{"compound": "lanthanum yttrium oxide (11-20) surface", "space_group": "P3m1, No. 156", "system": "film thickness 7.6 Å", "method": "HSE06@PBE", "electron affinity [eV]": 1.07}
{"compound": "CdZnCl4", "space_group": "C2/m, No. 12", "system": "free-standing 2D crystal, 2L", "method": "PBE+D3(BJ)", "electron affinity [eV]": 3.90}
{"compound": "Ta3N5", "space_group": "Cmcm", "system": "(001) surface, 5.2 Å film", "method": "GGA-PBE", "electron affinity [eV]": 4.44}
{"compound": "HfSiC2 (11-20) surface", "space_group": "P6_3mc, No. 186", "system": "film thickness 8.4 Å", "method": "GGA-PBEsol", "electron affinity [eV]": 3.14}
{"compound": "GaAl2AsSb2 (11-20) surface", "space_group": "P3m1, No. 156", "system": "film thickness 4.3 Å", "method": "HSE06@PBE", "electron affinity [eV]": 3.41}
{"compound": "ZrSSe", "space_group": "P3m1", "system": "sheet, 2 layers", "method": "r²SCAN", "remark": "doubtful", "electron affinity [eV]": 5.13}
{"compound": "SnGeSb4Te8", "space_group": "P2/m, No. 10", "system": "free-standing 2D crystal, number of layers: 1", "method": "optB86b-vdW", "electron affinity [eV]": 4.35}
{"compound": "CuPt-ordered Ga2PAs (11-20) surface", "space_group": "R3m, No. 160", "system": "film thickness 5.9 Å", "method": "GGA-PBEsol", "electron affinity [eV]": 4.98}
{"compound": "MgCdS2", "space_group": "P4/mmm", "system": "(110) surface, 10.6 Å film", "method": "GGA-PBEsol", "electron affinity [eV]": 4.53}
{"compound": "Pb6S3SeTe2 (1 0 0) surface", "space_group": "C2/m, No. 12", "system": "film thickness 6.6 Å", "method": "HSE", "remark": "doubtful: the step to a band edge, which was taken from another method's bands, may not hold here", "electron affinity [eV]": 4.22}
{"compound": "GeSiO4", "space_group": "P21/c", "system": "(001) surface, 7.1 Å film", "method": "HSE06@PBE", "electron affinity [eV]": 3.67}
{"compound": "In2GaN3 (1 0 0) surface", "space_group": "Cmc2_1, No. 36", "system": "film thickness 5.2 Å", "method": "HSE06@PBE", "electron affinity [eV]": 4.64}
{"compound": "Cd2SeTe (11-20) surface", "space_group": "P3m1, No. 156", "system": "film thickness 6.7 Å", "method": "HSE06@PBE", "electron affinity [eV]": 3.70}
{"compound": "InAl4P3As2 (1 0 0) surface", "space_group": "Imm2, No. 44", "system": "film thickness 4.0 Å", "method": "LDA", "electron affinity [eV]": 3.91}
{"compound": "zinc-blende hafnium carbide (1 1 0) surface", "system": "film thickness 14.1 Å", "method": "LDA", "electron affinity [eV]": 2.94}
{"compound": "BiSbSeTe2", "space_group": "R3m, No. 160", "system": "free-standing 2D crystal, 2L", "method": "HSE", "remark": "doubtful", "electron affinity [eV]": 5.07}